Crystal, System, Method, Remark, Molecular ΔE_ads (negative for binding) [eV]
"hydroxylated (1̄11) surface of monoclinic HfO₂ with terminal and bridging OH coverages of 2.3 and 2.3 nm⁻², respectively", "HfCl4 adsorbed on a full inhibitor layer of aniline (bound by aniline + OH* → C6H6N* + H2O; 4.6 per nm²), 1.31 nm² surface unit cell", optB88-vdW//r2SCAN+rVV10, not checked against measurements, -0.46
bare Cu(111), "(cyclopentadienyl)trimethoxohafnium adsorbed on a full inhibitor layer of acetylacetone (enol) (bound by Hacac → C5H7O2* + ½ H2; 2.7 per nm²), 1.48 nm² cell", r2SCAN+rVV10, "not checked against measurements; the inhibitors move aside, over an unknown barrier", -0.64
α-cristobalite SiO₂(101) surface with 4.9 Cl atoms per nm², "RuO4 adsorbed, 1.63 nm² surface unit cell", optB88-vdW//r2SCAN+rVV10, not checked against measurements, -0.43
bare ruthenium(0001), "H2O adsorbed on a full inhibitor layer of butyl(dimethylamino)dimethylsilane (bound by SiMe2(nBu)(NMe2) → SiC8H20N* + ½ H2; 1.9 per nm²), 1.57 nm² surface unit cell", optB88-vdW//r2SCAN+rVV10, r2SCAN+rVV10 missed its lab check on layers' densities and losses, -0.32
bare TiN(100) surface, "RuO4 adsorbed on a full inhibitor layer of methanesulfonic acid (bound by MeSO3H → CH3SO3* + ½ H2; 5.6 per nm²), less one molecule per cell,, 1.78 nm² surface unit cell", optB88-vdW//r2SCAN+rVV10, not checked against measurements, -4.09
bare W(110), "tricarbonyl(cycloheptatriene)molybdenum adsorbed on a full inhibitor layer of butanal (bound by butanal → C4H7O* + ½ H2; 4.0 per nm²), less one molecule per cell,, 1.48 nm² cell", optB88-vdW//r2SCAN+rVV10, "not checked against measurements; the adsorbed molecule has taken so much charge that it has all but reacted; the inhibitors move aside, over an unknown barrier", -2.51
amorphous MoO₃ with 4.1 OH/nm² (model of the native oxide on Mo), "(2,4-dimethylpentadienyl)(ethylcyclopentadienyl)ruthenium adsorbed, 1.46 nm² surface unit cell", r2SCAN+rVV10, not checked against measurements; an electron probably moves on adsorption; its electronic state is in doubt; one patch of a glass that a learned potential made; the adsorbed molecule is an ion, -1.75
amorphous WO3 with 4.1 OH per nm² (a model of tungsten's native oxide), "tricarbonyl(cycloheptatriene)molybdenum adsorbed, 1.46 nm² cell", r2SCAN+rVV10, not checked against measurements; one patch of a glass that a learned potential made, -0.95